Calculated properties

DFT (PBEsol) gives a neutral Hᵢ center in BaSrGa₂Al₂ intermetallic in #99 (24-atom cell, chemical potentials of the pure elements) an E_f of -0.5 eV. vdW-DF-cx predicts that a neutral V_Pb center (site 1 of 4) in Pb₇S₂Se₂Te₃ in #12 (42-atom cell, chemical potentials of the pure elements) (remark: doubtful: it includes the strain energy of another functional's geometry) has an E_f of 2.4 eV.